Simulation summary

We ran r2SCAN on a tetragonal La2Pd5Ge2(001) slab (space group P4/mmm, tetragonal) and found that its DFT-r2SCAN adsorption energy of atomic hydrogen is -0.51 eV, its DFT-r2SCAN adsorption energy of atomic sulfur is -2.33 eV and its hydrogen adsorption energy minus sulfur adsorption energy with the r2SCAN meta-GGA functional is 1.82 eV. When monoclinic Ru2SeS3 (space group P21, monoclinic) is calculated with HSE06, the calculated energy band gap is 1.50 eV. When an orthorhombic NbNi2B2(110) slab (space group Pmmn, orthorhombic) is calculated with r2SCAN, the workfunction is 4.63 eV. We ran r2SCAN on a tetragonal ErB2C2(102) slab (space group P4/mbm, tetragonal) and found that its surface formation energy is 1.95 J m-2. When an orthorhombic Lu2Ni2In(010) slab (space group Cmmm, orthorhombic) is calculated with PET-MAD, on structures that it relaxed and DFT didn't (remark: on the Lu side of (010), next to Lu and Ni), the MLIP energy of adjacent coadsorbed H2 fragments (MLIP-relaxed structures) is -1.96 eV. When monoclinic Zn16SbSe15 (space group Cm, monoclinic) is calculated with PBEsol, the calculated density is 5.39 g/cm³, the energy above the convex hull of competing phases is 42 meV atom⁻¹ and the N(EF) is 0.29 per eV per atom. We ran r2SCAN on tetragonal Ba3Ti2O7 (space group I4/mmm, tetragonal) and found that its calculated Eg^dir is 2.37 eV. We ran TASK on orthorhombic KLaPdO3 (space group Immm, orthorhombic) and found that its excess of the minimum direct energy gap over Eg (DFT, TASK functional) is 0.03 eV. We ran HSE06, as a correction to r2SCAN on a monoclinic Ge(SeO3)2(011) slab (space group P21/c, monoclinic) and found that its HSE06 electron affinity is 2.89 eV and its ionization energy of the lowest-energy surface (HSE06) is 8.66 eV. When a neutral S vacancy in Zn3AlAsS3 (space group R3m) is calculated with r2SCAN, the net moment change per monovacancy (ΔM_vac) is 0.00 Bohr magnetons. When orthorhombic TiV2C2 (space group Immm, orthorhombic) is calculated with r2SCAN, the calculated density is 5.22 g/cm³, the energy above the convex hull of competing phases is 13 meV atom⁻¹, the energy of cohesion is 6.58 eV/atom and the N(EF) is 0.36 per eV per atom. We ran r2SCAN+U+rVV10 on the (120) surface of Ba4CaCu2O6(CO3) (space group Amm2) (remark: may be polar) and found that its surface formation energy is 0.97 J m-2.